Computed values

When A15 PbNb3 [Pm-3n, no. 223] is calculated with MS2, the net magnetization is 0.00 μ_B/atom.
When RuO2 [Pa-3] is calculated with vdW-DF2, the net magnetization is 0.00 μ_B/atom.